Calculated properties

compound  space group  method  result
CaB2C6  P6/mmm  r2SCAN  energy width ΔE of the transparent range above the lowest plasmon resonance 0.04 eV; spectral bandwidth of optical hyperbolicity 1.02 eV; CIELAB chroma 5; L* colour parameter 76; a* (CIE 1976 L*a*b*) -1; b* value -5
Zr3FeH8  Pm-3m  r2SCAN  net magnetization 0.00 μB per atom
Sr2SnSeS3  Ama2  r2SCAN+rVV10  ρ 3.99 g/cm³; energy relative to the most stable decomposition products 24 meV/atom; energy of cohesion 4.37 eV/atom
TlReO4  I41/amd  r2SCAN  formation enthalpy -1.63 eV/atom
ScAl2N3  Cmc21  r2SCAN  average volume per atom 11.5 Å³/atom
TlCaF3  Pnma  r2SCAN  average volume per atom 17.3 Å³/atom
Li2Si7O15  Aem2  r2SCAN  high-frequency relative permittivity 2.33
CsIr2As2  I4/mmm  r2SCAN+rVV10  formation enthalpy -0.55 eV/atom
Ba3Pd2Bi2S  R-3m  r2SCAN, from the Fermi surface  mean intraband plasma frequency 3.39 eV
PdAu2  I41/amd  r2SCAN  net magnetization 0.00 μB per atom
Tl2Se2Br  I4/mmm  r2SCAN+rVV10  ρ 7.46 g/cm³; energy relative to the most stable decomposition products 62 meV/atom; energy of cohesion 2.79 eV/atom; density of states at the Fermi energy 0.18 per eV per atom
AcF3  P63/mmc  r2SCAN+rVV10  theoretical E_g (direct) 7.75 eV
Zr3Ga  I-4  PBE  ρ 6.65 g/cm³; energy relative to the most stable decomposition products 31 meV/atom; energy of cohesion 5.63 eV/atom; density of states at the Fermi energy 1.08 per eV per atom
YSe2S  Cmcm  r2SCAN, for the best-conducting or the mean polarisation  lowest plasmon energy (best-conducting or mean polarization) 3.50 eV
CaLaBe2Si2  P-3m1  PBEsol  ρ 3.66 g/cm³; density of states at the Fermi energy 0.44 per eV per atom
LuMoN3  Pna21  HSE06  theoretical E_g (direct) 2.18 eV